Computed values

According to vdW-DF2, trisilylamine adsorbed on bare θ-TaN(0001), ending in Ta (coverage 1.12 per nm², intact) (remark: the surface is metastable, as it has a lower form; at best metastable, as a reacted form is lower in r2SCAN+rVV10) has a shortest N(adsorbate)-Ta(surface) bond length of 2.27 angstrom.